First-principles data

formula	space group	method	remark	ionization potential from the HSE06 hybrid functional [eV]	HSE06 electron affinity of the most stable surface [eV]
orthorhombic cesium lithium aluminum arsenide Cs2LiAlAs2(010) slab	Ibam	HSE06, as a correction to r²SCAN+rVV10	-	1.65	-0.44
orthorhombic CsRbLiGaAs2(100) slab	Pbcm	HSE06, as a correction to r²SCAN+rVV10	about 0.4 eV more on a face of like energy	1.30	-0.18